Calculated properties

According to DFT-r2SCAN, Ca2NiI in P21/m (remark: doubtful: it includes the strain energy of another functional's geometry) has a heat of formation of -0.8 eV per atom. At the DFT-r2SCAN level, PbCrF6 in R-3m shows a heat of formation of -2.7 eV per atom. At the mBEEF level, MoHf4Si3C8 in P3m1 shows a heat of formation of -0.1 eV per atom. According to DFT-HSE06, MoWY2Si2C in Cm (remark: doubtful: it includes the strain energy of another functional's geometry) has a heat of formation of -0.7 eV per atom. According to BEEF-vdW, PdRuF6 in P-3 (remark: doubtful: it includes the strain energy of another functional's geometry) has a heat of formation of -1.5 eV per atom. According to PET-OMAD-S (machine-learned potential), AuPd2Sr4 in R-3m has a heat of formation of -0.5 eV per atom. At the mBEEF level, TaHfO4 in P-421m shows a heat of formation of -3.2 eV per atom. At the DFT-PBEsol level, AgY2Mg in I-4m2 shows a heat of formation of -0.1 eV per atom. At the DFT-HSE06 level, MoKCsBr6 in F-43m (remark: doubtful: it includes the strain energy of another functional's geometry) shows a heat of formation of -1.3 eV per atom. At the DFT-PBE level, V13Dy3C2 in P6/mmm shows a heat of formation of 0.1 eV per atom. At the PET-OMat-S (machine-learned potential) level, AlInNSb in P3m1 shows a heat of formation of 0.0 eV per atom. According to DFT-PBEsol, ZnCo4Sc3 in R-3m has a heat of formation of -0.3 eV per atom. According to DFT-PBEsol, ScLa2Te in R-3m has a heat of formation of -0.5 eV per atom. At the DFT (LDA) level, ordered ZnS0.25Se0.75 in Pmm2 (remark: doubtful: it includes the strain energy of another functional's geometry) shows a heat of formation of -0.7 eV per atom. At the DFT-PBEsol level, ordered Sn0.25Ge0.75Se0.75Te0.125S0.125 in Imm2 shows a heat of formation of -0.3 eV per atom. According to DFT-PBEsol, NiCoCr6V2Nb2 in P2/m has a heat of formation of 0.0 eV per atom. According to TM, Ni4P2O9 in Pnma (remark: doubtful: it includes the strain energy of another functional's geometry) has a heat of formation of -1.5 eV per atom. According to DFT-HSE06, ordered In0.5Al0.5Te in R-3m (remark: doubtful: it includes the strain energy of another functional's geometry) has a heat of formation of -0.4 eV per atom. At the RPA@r²SCAN level, AuPd2V in R-3m shows a heat of formation of -0.2 eV per atom. At the BEEF-vdW level, InZnY2 in P4/mmm shows a heat of formation of -0.4 eV per atom. According to LAK, ordered W0.5Mo0.5Co3 in P-6m2 (remark: doubtful: it includes the strain energy of another functional's geometry) has a heat of formation of 0.3 eV per atom. At the DFT-r2SCAN level, SnCdCu2O4 in Imm2 (remark: not the ground state) shows a heat of formation of -0.9 eV per atom. At the DFT-r2SCAN level, HgCuLiSiS4 in I-4 shows a heat of formation of -0.8 eV per atom. At the DFT (LDA) level, Nb3Co2Ge4 in C2/m (remark: doubtful: it includes the strain energy of another functional's geometry) shows a heat of formation of -0.3 eV per atom. According to DFT-PBEsol, Li2Ce2O2TeS in Imma has a heat of formation of -2.2 eV per atom. According to PET-OMat-S (machine-learned potential), Ga3AsSeS2 in Cm (remark: doubtful: it includes the strain energy of another functional's geometry) has a heat of formation of -0.1 eV per atom. According to DFT-r2SCAN, RuNiCu9Al in P3m1 (remark: doubtful: it includes the strain energy of another functional's geometry) has a heat of formation of 0.1 eV per atom. At the rev-vdW-DF2 level, BaSnO2Br2 in P4mm shows a heat of formation of -1.7 eV per atom. At the PET-OMat-S (machine-learned potential) level, MoV4Hf in Cmmm shows a heat of formation of 0.1 eV per atom. According to DFT-HSE06, Ba3SSe2 in Immm has a heat of formation of -2.3 eV per atom. At the MACE-MPA-0 (machine-learned potential) level, SnCo3Mn2 in P-3m1 shows a heat of formation of -0.1 eV per atom. According to revTPSS, WLiNa2O3H3 in R3 (remark: doubtful: it includes the strain energy of another functional's geometry) has a heat of formation of -1.2 eV per atom.